First-principles data

HSE06 gives Ba6Lu2Mo3O18 (space group R-3m) a computed smallest valence-to-conduction band separation at the same k-point of 3.35 eV and a computed E_g^SOC of 3.20 eV.
HSE06 predicts that BiInSe₂ (space group R3m) has a computed smallest valence-to-conduction band separation at the same k-point of 0.61 eV, a computed E_g^SOC of 0.20 eV and a computed spin-orbit-corrected direct band-gap energy of 0.20 eV.
HSE06 predicts that NaBaNdSi₃O₉ (space group P2₁2₁2₁) (remark: 4f levels left out) has a computed smallest valence-to-conduction band separation at the same k-point of 6.63 eV.
HSE06 gives GeSiO₄ (space group P3₁21) a computed smallest valence-to-conduction band separation at the same k-point of 6.61 eV and a computed E_g^SOC of 6.51 eV.
HSE06 predicts that PdInF₆ (space group P1̄) has a computed smallest valence-to-conduction band separation at the same k-point of 2.56 eV.
HSE06 predicts that Cs2PaOI5 (space group I4mm) has a computed smallest valence-to-conduction band separation at the same k-point of 3.37 eV, a computed E_g^SOC of 2.94 eV and a computed spin-orbit-corrected direct band-gap energy of 3.00 eV.
HSE06 gives Sr₃Ta₂VO₉ (space group P3̄m1) a computed smallest valence-to-conduction band separation at the same k-point of 1.81 eV and a computed E_g^SOC of 1.51 eV.
HSE06 gives NaGaTeS (space group I2₁2₁2₁) a computed smallest valence-to-conduction band separation at the same k-point of 3.01 eV, a computed E_g^SOC of 2.90 eV and a computed spin-orbit-corrected direct band-gap energy of 2.90 eV.
HSE06 gives Zr₂I₃Cl₃ (space group P6̄2m) a computed smallest valence-to-conduction band separation at the same k-point of 0.92 eV, a computed E_g^SOC of 0.87 eV and a computed spin-orbit-corrected direct band-gap energy of 0.92 eV.
r2SCAN predicts that K₄UO₅ (space group P1̄) has a computed smallest valence-to-conduction band separation at the same k-point of 2.43 eV and a computed E_g^SOC of 2.15 eV.
HSE06 gives Ba₃AlS₄Br (space group Pnma) a computed smallest valence-to-conduction band separation at the same k-point of 4.22 eV and a computed E_g^SOC of 4.12 eV.
HSE06 gives BaAg₂SiTeSe₃ (space group P1) a computed smallest valence-to-conduction band separation at the same k-point of 1.14 eV, a computed E_g^SOC of 1.14 eV and a computed spin-orbit-corrected direct band-gap energy of 1.14 eV.
HSE06 gives K2AtF (space group P4/nmm) a computed smallest valence-to-conduction band separation at the same k-point of 4.53 eV, a computed E_g^SOC of 3.62 eV and a computed spin-orbit-corrected direct band-gap energy of 3.64 eV.
HSE06 predicts that CdFe₂AsO₄ (space group C2/c) has a computed smallest valence-to-conduction band separation at the same k-point of 0.72 eV.
HSE06 gives Cs₂MoBr₄Cl₂ (space group C2/m) a computed smallest valence-to-conduction band separation at the same k-point of 1.37 eV.
HSE06 gives CePrH2Cl4 (space group P-6m2) (remark: 4f levels left out) a computed smallest valence-to-conduction band separation at the same k-point of 4.34 eV.
HSE06 gives chromium metaphosphate (space group C2/c) a computed smallest valence-to-conduction band separation at the same k-point of 5.41 eV.
r2SCAN gives La₂AgCuO₂Te₂ (space group P4̄m2) a computed smallest valence-to-conduction band separation at the same k-point of 1.94 eV and a computed E_g^SOC of 1.68 eV.
HSE06 predicts that C₇H₅BF₂O₃ (space group P2₁/c) has a computed smallest valence-to-conduction band separation at the same k-point of 3.55 eV and a computed E_g^SOC of 3.40 eV.
HSE06 predicts that Ti₂VCl₆ (space group C2/m) has a computed smallest valence-to-conduction band separation at the same k-point of 2.78 eV.
HSE06 predicts that vanadium pentafluoride (space group Pnma) has a computed smallest valence-to-conduction band separation at the same k-point of 4.82 eV and a computed E_g^SOC of 4.78 eV.
r2SCAN+rVV10 gives SrCd₃Br₈ (space group R3̄m) a computed smallest valence-to-conduction band separation at the same k-point of 3.31 eV.
HSE06 gives Pb₂Cd(BO₃)₂ (space group C2/m) a computed smallest valence-to-conduction band separation at the same k-point of 4.01 eV, a computed E_g^SOC of 3.29 eV and a computed spin-orbit-corrected direct band-gap energy of 3.70 eV.
r2SCAN gives TlY₂PuO₈ (space group Cmmm) a computed smallest valence-to-conduction band separation at the same k-point of 1.80 eV and a computed E_g^SOC of 1.34 eV.